Computed values

Sc3Ni7Al2 (space group R-3m, no. 166) | r²SCAN | modulus of rigidity 76.2 GPa | Young's modulus of elasticity 196 GPa | transverse contraction ratio 0.29 | density 6.11 g cm⁻³ | modulus of hydrostatic compression 152 GPa | A^U 0.25
Y2CTe (space group R-3m, no. 166) | r²SCAN | modulus of rigidity 59.9 GPa | Young's modulus of elasticity 147 GPa | transverse contraction ratio 0.23 | density 5.88 g cm⁻³ | modulus of hydrostatic compression 90.8 GPa | A^U 0.14
ordered MgSn0.5Si0.5As2 (space group I-4, no. 82) | r²SCAN+rVV10 | modulus of rigidity 27.9 GPa | Young's modulus of elasticity 72.6 GPa | transverse contraction ratio 0.30 | density 4.07 g cm⁻³ | modulus of hydrostatic compression 60.5 GPa | A^U 0.86
Sr2NbMoO6 (space group C2/m, no. 12) | r²SCAN+U | modulus of rigidity 68.3 GPa | Young's modulus of elasticity 181 GPa | transverse contraction ratio 0.32 | density 5.82 g cm⁻³ | modulus of hydrostatic compression 169 GPa | A^U 0.73